Computed values

MACE-MPA-0 (machine-learned potential) predicts that rhombohedral ordered Mg0.5Cd0.5Al0.5Ga1.5S4 (R3m) has a lowest optical phonon at the zone centre (negative if imaginary) of 62.84 cm⁻¹.